| Crystal | Space group | Case | Functional | Remark | Result |
|---|---|---|---|---|---|
| Ni2Al3 | P-3m1 | Li on Al's site, the lowest of the inequivalent sites | r2SCAN | not checked against measurements | dissolution energy of Li with elemental bulk Li and Al as reference states 1.50 eV |
| Ta4N3 (tantalum nitride) | I4/mmm | Mo replacing Ta, vacancy-ordered rock-salt structure, lowest-energy inequivalent site | optB86b-vdW on r2SCAN geometries | not checked against measurements | dissolution energy of Mo with elemental bulk Mo and Ta as reference states 0.99 eV |
| IrSi (iridium silicide) | Pnma | Au replacing Si, chemical potentials bounded by the elemental phases or spontaneous vacancy formation, competing compounds not considered | RPBE on r2SCAN geometries | not checked against measurements | defect formation energy of dissolved Au, Ir-rich chemical potentials, bulk Au reference 1.89 eV; defect formation energy of dissolved Au, Si-rich chemical potentials, bulk Au reference 3.22 eV |
| an extra Ir atom in organosilicate glass (SiCOH) with CH2 as a quarter of its bridges | - | charge +3, Fermi level at mid-gap, mean over cells' lowest sites | r2SCAN | not checked against measurements; the glass is a bond-switching model | E_sol (ref. bulk Ir) 11.72 eV; solution energy (atomic Ir reference) 4.61 eV |
| Pd2Si (palladium silicide) | P-62m | V_Si–He complex, ground-state Si site, CN of He = 9 Pd, including the cost of creating the vacancy, He from the gas phase, removed Si to its elemental standard state | r2SCAN+rVV10 on rescaled r2SCAN geometries | not checked against measurements | solution energy E_sol excluding zero-point energy 3.77 eV; solution energy E_sol with r²SCAN ZPE 3.83 eV |
| interstitial Ga atom in a-SiO2 with an OH:Si ratio of 1:6 | - | q = +2 e, Fermi level in mid-gap, arithmetic mean over the global-minimum sites of the cells | PBEsol on r2SCAN geometries | not checked against measurements; the glass is a bond-switching model | E_sol (ref. bulk Ga) 3.36 eV; solution energy (atomic Ga reference) 0.30 eV |
| WSi2 | I4/mmm | interstitial V | r2SCAN | not checked against measurements; may not be converged with the cell's size | solution energy of V relative to bulk V 6.50 eV |
| W | Pm-3n | Zr on W's site, the lowest of the inequivalent sites | RPBE on r2SCAN geometries | not checked against measurements | solution energy of Zr relative to bulk Zr 0.36 eV |
| RuO2 (ruthenium oxide) | P42/mnm | F interstitial defect, energetically most favorable site, gaseous F2 as the F reservoir | RPBE on rescaled r2SCAN geometries | not checked against measurements; run without spin, though r2SCAN would give the crystal moments | solution energy E_sol excluding zero-point energy 2.24 eV; solution energy E_sol with r²SCAN ZPE 2.29 eV |
| an extra Mo atom in amorphous GeS2 | - | charge +2, Fermi level at mid-gap, mean over cells' lowest sites | r2SCAN | not checked against measurements; a learned potential made the glass; the guest binds to a flaw of the glass in some cells; charge or spin leaves the guest in some cells; an electronic state is unsure | E_sol (ref. bulk Mo) 1.19 eV; solution energy (atomic Mo reference) -4.43 eV |
| IrO2 | P42/mnm | Cr on Ir's site, rich limits set by the pure elements or spontaneous vacancies, ignoring other compounds | r2SCAN | not checked against measurements | defect formation energy of dissolved Cr, Ir-rich chemical potentials, bulk Cr reference -3.84 eV; defect formation energy of dissolved Cr, O-rich chemical potentials, bulk Cr reference -6.70 eV |
| amorphous MgAl2O4 | - | one Ar atom, at one cell's lowest site, centred 2.42 Å from the nearest atom of the undisturbed glass, closest contact Ar to O 2.67 Å | r2SCAN on r2SCAN+rVV10 geometries | not checked against measurements; a learned potential made the glass; bonds of the glass change | energy of solution from the gas phase (negative if energetically favourable) 1.68 eV |
| HfC (hafnium carbide) | Fm-3m | V_C–Cl complex, vacancy creation plus Cl insertion beside 6 Hf, HCl dissociating to supply Cl and give off H2, removed C at the pure element's chemical potential | PBEsol on rescaled r2SCAN geometries | not checked against measurements | solution energy E_sol excluding zero-point energy 1.25 eV; solution energy E_sol with r²SCAN ZPE 1.26 eV |
| TaC (tantalum carbide) | Fm-3m | Sn replacing C | RPBE on r2SCAN geometries | not checked against measurements | heat of solution of tin (references: bulk Sn, diamond-phase carbon) 8.47 eV |
| V2AlC | P63/mmc | Ir on C's site | r2SCAN | not checked against measurements | heat of solution of iridium (references: bulk Ir, diamond-phase carbon) 5.43 eV |
| TiB2 (titanium boride) | P6/mmm | Ge replacing B | PBEsol on r2SCAN geometries | not checked against measurements; may not be converged with the cell's size | dissolution energy of Ge with elemental bulk Ge and B as reference states 4.30 eV |